Simulation summary

Q: What does r²SCAN give for ordered SrIn0.5Al1.5 (#8)?
A: The √⟨v_F²⟩ is 5.63 10⁵ m/s, the plasma frequency along the a axis is 2.16 eV, the b-axis plasma energy ħω_p is 3.09 eV and the ħω_p,c is 1.93 eV.